TiTaGe<sub>2</sub>Si<sub>2</sub> (space group #22); PET-OMat-S (machine-learned potential); lowest optical phonon at the zone centre (negative if imaginary) 125.8 cm⁻¹
KNa<sub>2</sub>Nb<sub>3</sub>O<sub>9</sub> (space group #156); AM05; computed band gap 2.27 eV